{"compound": "interfacial Ta in the Cu(111)/SiO₂(0001) coincidence interface (crystalline SiO₂, α-quartz structure, O-terminated)", "system": "one solute atom per 0.66 nm², matched at 4:1 surface cells, rotated by 0°, SiO2 strained by 2.8% and 2.8%", "method": "DFT-PBEsol", "remark": "not checked against measurements; an idealized interface, with no sites tried inside the SiO2; may depend strongly on the coverage", "segregation energy at the most stable site, relative to a substitutional site in bulk Cu (negative = favorable segregation) [eV]": -2.82}
{"compound": "Si at the Σ7(111) twist GB in fcc Cu", "system": "substituting on the most compressed Cu site, one solute atom per 1.16 nm²", "method": "DFT-r2SCAN", "remark": "this method missed its lab check", "E_seg relative to a substitutional site in bulk Cu (negative if bound) [eV]": -0.01}
{"compound": "Cu(111)/Si-terminated 3C-SiC(111) coincidence interface containing Ga", "system": "substituting on the most compressed Cu site, one solute atom per 0.72 nm², matched at 13:9 surface cells, rotated by 13.9°, SiC strained by -1.4% and -1.4%", "method": "DFT-r2SCAN", "remark": "not checked against measurements; an idealized interface, with no sites tried inside the SiC", "E_seg relative to a substitutional site in bulk Cu (negative if bound) [eV]": 0.01}
{"compound": "Cu(111)/double-layer graphene coincidence interface containing In", "system": "one solute atom per 0.66 nm², matched at 12:13 surface cells, rotated by 16.1°, graphene strained by -1.5% and -1.5%", "method": "r²SCAN+rVV10", "remark": "not checked against measurements; an idealized interface, with no sites tried inside the graphene", "segregation energy at the most stable site, relative to a substitutional site in bulk Cu (negative = favorable segregation) [eV]": -0.96}